DFT results

Within DFT-r2SCAN, Hf2CS in R3m is found to have a N(E_F) including spin-orbit coupling of 0.07 per eV per atom and an E_coh with spin-orbit coupling of 7.12 eV per atom.

Within DFT-r2SCAN, Nb6WRh in Pm-3 is found to have a N(E_F) including spin-orbit coupling of 0.84 per eV per atom and an E_coh with spin-orbit coupling of 6.51 eV per atom.

As4 Fe4 Hf3 in Pm, monoclinic was studied in DFT-r2SCAN, where its N(E_F) including spin-orbit coupling equals 0.27 per eV per atom.

Au1 Ir1 Mg5 in P4/mmm, tetragonal was studied in DFT-r2SCAN, where its N(E_F) including spin-orbit coupling equals 0.36 per eV per atom.

Within DFT-r2SCAN, Au2 Ni2 Pd5 in P1̄, triclinic is found to have a N(E_F) including spin-orbit coupling of 0.67 per eV per atom.

Within DFT-r2SCAN, Ba1 Ir1 Mg2 Zn1 in P4/mmm, tetragonal is found to have a N(E_F) including spin-orbit coupling of 0.48 per eV per atom.

Rh1 Sb3 Sr3 in C2/m, monoclinic was studied in r2SCAN+rVV10, where its N(E_F) including spin-orbit coupling equals 0.45 per eV per atom.

In5 Ir2 La4 in P2/m, monoclinic was studied in DFT-r2SCAN, where its N(E_F) including spin-orbit coupling equals 0.60 per eV per atom.